DFT results

DFT-PBEsol run on NiSi2 in Fm-3m, interstitial W neighboring a Si monovacancy (W_i–V_Si), in a hole beside the vacant site (remark: not checked against measurements; the real crystal may never be dilute in its defects) finished: formation energy referenced to W substituting for Si = -0.76 eV, formation energy above that of the most favorable W site, at the Ni-rich extreme where the formation energy of a native defect falls to zero = 0.02 eV, formation energy above that of the most favorable W site, at the Si-rich extreme where the formation energy of a native defect falls to zero = 1.74 eV, E_f − E_f,min for W sites at mid-range chemical potentials = 0.67 eV